Zr₂FeIr (P4/mmm) by r²SCAN → density of states within about 0.2 eV of the Fermi level 0.713 states/eV per atom, mean Fermi velocity 4.316 10⁵ m/s, spin polarisation near the Fermi level -8.80 %, largest spin moment on one atom 2.292 μB
Cu2Se3 (R-3m), on the lattice of Cu2Te3 by LDA → density of states within about 0.2 eV of the Fermi level 0.575 states/eV per atom
CaRu2BPb2 (P4/mmm), on the lattice of CaRu2BGe2 by MVS → density of states within about 0.2 eV of the Fermi level 0.358 states/eV per atom
Ge₃Si₄C₃ (R3m), at 6 GPa by MS2 → density of states within about 0.2 eV of the Fermi level 0.146 states/eV per atom
NbMoPt6 (P4/mmm), -1.5% biaxial strain in the (001) plane by MN15-L → density of states within about 0.2 eV of the Fermi level 0.641 states/eV per atom, spin polarisation near the Fermi level 81.79 %, largest spin moment on one atom 2.271 μB
Ge₃Pb₃C₄ (R3m) by MS-PBEl → density of states within about 0.2 eV of the Fermi level 0.305 states/eV per atom
Ta₃MoC₄ (Pm3̄m) by MS2 → density of states within about 0.2 eV of the Fermi level 0.388 states/eV per atom
bcc lithium metal by HSE03 → density of states within about 0.2 eV of the Fermi level 0.422 states/eV per atom, mean Fermi velocity 9.593 10⁵ m/s
Au₂AgCu₂Ga₂ (C2/m) by BEEF-vdW → density of states within about 0.2 eV of the Fermi level 0.270 states/eV per atom
Cu3Au-type TaIr₃ by OFR2 → density of states within about 0.2 eV of the Fermi level 0.353 states/eV per atom, mean Fermi velocity 6.171 10⁵ m/s
ordered LaPtSi₀.₅Ge₁.₅ (Amm2), +3% uniaxial strain along [001], other dimensions held by PBEsol → density of states within about 0.2 eV of the Fermi level 0.369 states/eV per atom, uniaxial stress, positive in tension 4.940 GPa
LaTeSe₂O (P4/nmm) by MVS → density of states within about 0.2 eV of the Fermi level 0.148 states/eV per atom
MoCr₂C (Cmcm), -1.5% uniaxial strain along [100] by PBEsol → density of states within about 0.2 eV of the Fermi level 0.719 states/eV per atom, energy relative to the unstrained cell 2.570 meV/atom, uniaxial stress, positive in tension -5.311 GPa
Zr₂Co₃NiSi₄ (C222) by WC → density of states within about 0.2 eV of the Fermi level 0.634 states/eV per atom
UCoP₂ (P4/nmm), +2% uniaxial strain along [001] by HSE06 → density of states within about 0.2 eV of the Fermi level 0.387 states/eV per atom, spin polarisation near the Fermi level -5.30 %, largest spin moment on one atom 1.826 μB
dizirconium silicide (P4/nmm) by HSE06 → density of states within about 0.2 eV of the Fermi level 0.513 states/eV per atom
TaRuFeIn (F4̄3m) by LDA → density of states within about 0.2 eV of the Fermi level 0.243 states/eV per atom, mean Fermi velocity 2.261 10⁵ m/s
Pb₂CaNAs (P4/mmm) by TASK → density of states within about 0.2 eV of the Fermi level 0.302 states/eV per atom
Ir₄ZnGa₃ (P4/mmm) by SCAN → density of states within about 0.2 eV of the Fermi level 0.134 states/eV per atom
WIr7 (Fm-3m) by LDA → density of states within about 0.2 eV of the Fermi level 0.661 states/eV per atom
Sn₂Te₃ (R3̄m), +3.6% biaxial strain in the (0001) plane by LDA (VWN) → density of states within about 0.2 eV of the Fermi level 0.560 states/eV per atom
MoIr₃Si₅ (P3m1) by r²SCAN → density of states within about 0.2 eV of the Fermi level 0.139 states/eV per atom, shear modulus (Hill average) 60.24 GPa, Young's modulus (Hill average) 165.1 GPa, elastic constant C11 303.5 GPa, elastic constant C12 173.6 GPa, elastic constant C13 151.8 GPa
Ta₂TiMoSi₄ (Pmm2), +1% uniaxial strain along [010], other dimensions held by TM → density of states within about 0.2 eV of the Fermi level 0.419 states/eV per atom
LaCuZnGe₂ (I4̄m2) by WC → density of states within about 0.2 eV of the Fermi level 0.428 states/eV per atom
Ta2WTe3S3 (Cm) by LDA → density of states within about 0.2 eV of the Fermi level 0.277 states/eV per atom
La₂GaAl₂Pb (P6̄m2), on the lattice of La2GaAl2Ge by TM → density of states within about 0.2 eV of the Fermi level 0.391 states/eV per atom
V₂W₂Mo₃ (C2/m), -2.25% biaxial strain in the (001) plane, other dimensions held by PBEsol → density of states within about 0.2 eV of the Fermi level 0.488 states/eV per atom, energy relative to the unstrained cell 31.57 meV/atom, mean in-plane stress, positive in tension -15.89 GPa
W2N3Br3 (Pm), on the lattice of W2N3I3 by OFR2 → density of states within about 0.2 eV of the Fermi level 0.445 states/eV per atom
Ta₂ReS₄Se₂ (P3m1) by LDA (VWN) → density of states within about 0.2 eV of the Fermi level 0.806 states/eV per atom, spin polarisation near the Fermi level 3.62 %, largest spin moment on one atom 0.174 μB
HoGa2 (Fd-3m), on the lattice of HoAl2 by WC → density of states within about 0.2 eV of the Fermi level 5.470 states/eV per atom, spin polarisation near the Fermi level -90.12 %, largest spin moment on one atom 3.540 μB [measured: unstrained HoGa2 (P6/mmm): ordered moment = 9.5 μB (for Ho, 4.2 K)]
AgCu7 (Fm-3m) by revTPSS → density of states within about 0.2 eV of the Fermi level 0.319 states/eV per atom
6R-tantalum diselenide by HSEsol → density of states within about 0.2 eV of the Fermi level 0.483 states/eV per atom